First-principles data

r2SCAN+rVV10 run on a-SiO2 surface at a coverage of 4.1 OH/nm², band of the antisymmetric Si-O stretch of O bonded to two Si (one mode per cell) at the reacting site after the step O-H* + SiMe3(OEt) → O-SiMe3* + EtOH, 1.5 nm² surface cell (remark: such values missed their lab check in r2SCAN+rVV10; one small patch, and a learned potential made the glass; the product may have lower forms) finished: ω_harm = 1064 cm⁻¹, ω_harm (D in place of H) = 1065 cm⁻¹
HISS + one-dimensional multiphonon theory with HSE06 coupling run on 4H-carborundum in P63mc, #186, V_Si-F_C pair, Si on h and C on k, m = 2 μB at charge +1, m = 1 μB at charge 0, q = 0 in a metastable configuration (remark: from an extrapolated curve; other routes probably dominate; such values missed their lab check badly, and real capture can be far faster) finished: electron trapping cross-section at 300 K, direct multiphonon mechanism, trap charge +1 before capture = 4.7e-19 cm²